Computed values

Calculations on an In atom (bonded to 3 C, and to N of the surface) of intact adsorbed InMe3 on β-Si₃N₄(0001) surface with 6.0 NH₂ and 6.0 NH groups per nm² (at a coverage of 0.67/nm²) with PBEsol ΔSCF on r²SCAN+rVV10 geometries (remark: its lab check passed, but had no case like this; its calibration, in a metal, may not carry over) yield a core-level In 3d5/2 binding energy (from the vacuum level of the adsorbate-free surface, calibrated to one measured line) of 447.64 eV.
Calculations on a surface In atom (bonded to 4 O, and to C of the adsorbate; 1.4 Å below the adsorbate-free surface's top heavy atom) beside reacted CO (turned into CHO2 (with OH from the slab, on In and Zn)) on non-crystalline InGaZnO₄ carrying 6.9 OH per nm² of surface (at a coverage of 0.86/nm²) with r²SCAN ΔSCF on r²SCAN+rVV10 geometries (remark: its lab check passed, but had no case like this; one small patch, and a learned potential made the glass; the surface is metastable, as it has a lower form; its calibration, in a metal, may not carry over; other products may be lower) yield a core-level In 3d5/2 binding energy (from the vacuum level of the adsorbate-free surface, calibrated to one measured line) of 449.61 eV.
Calculations on an In atom (in CH3In; bonded to C, and to 3 Ru of the surface) of reacted InMe3 (split into CH3In (on Ru) and 2 × CH3 (on Ru)) on clean Ru(0001) surface (at a coverage of 0.99/nm²) with PBEsol ΔSCF on r²SCAN+rVV10 geometries (remark: its lab check passed, but had no case like this; its calibration, in a metal, may not carry over; other products may be lower) yield a core-level In 3d5/2 binding energy (from the Fermi level, calibrated to one measured line) of 443.74 eV.
Calculations on an In atom (bonded to 3 Cl, and to O of the surface) of intact adsorbed InCl3 on α-cristobalite SiO2(101) with 4.9 single silanols per nm² (coverage 0.61 per nm²) with r²SCAN ΔSCF on r²SCAN+rVV10 geometries (remark: its lab check passed, but had no case like this; its calibration, in a metal, may not carry over) yield a core-level In 3d5/2 binding energy (from the vacuum level of the adsorbate-free surface, calibrated to one measured line) of 451.85 eV.
With r²SCAN ΔSCF on r²SCAN+rVV10 geometries, we obtain for a fluorinated (111)-oriented bixbyite In₂O₃ surface with 3.4 μ-F per nm² (remark: its lab check passed, but had no case like this; its calibration, in a metal, may not carry over) a core-level In 3d5/2 binding energy (interior line, about 4 Å deep, from the vacuum level, calibrated to one measured line) of 449.79 eV.
With r²SCAN ΔSCF on r²SCAN+rVV10 geometries, we obtain for a surface In atom (bonded to 3 P, and to O of the adsorbate; 2.3 Å below the adsorbate-free surface's top heavy atom; one of 2 alike) beside reacted O3 (split into 3 × O (on In and P)) on bare InP(110) (coverage 0.68 per nm²) (remark: its lab check passed, but had no case like this; its calibration, in a metal, may not carry over; other products may be lower) a core-level In 3d5/2 binding energy (from the vacuum level of the adsorbate-free surface, calibrated to one measured line) of 449.27 eV.
With r²SCAN ΔSCF on r²SCAN+rVV10 geometries, we obtain for an In atom (in C2H6In; bonded to 2 C, and to F of the surface) of reacted InMe3 (split into C2H6FIn (with F from the slab, with no bond to the surface) and CH3 (on Si)) on F-terminated Si(100)-(2×1) (one F per dimer atom) (at a coverage of 0.85/nm²) (remark: its lab check passed, but had no case like this; its calibration, in a metal, may not carry over; other products may be lower) a core-level In 3d5/2 binding energy (from the vacuum level of the adsorbate-free surface, calibrated to one measured line) of 451.18 eV.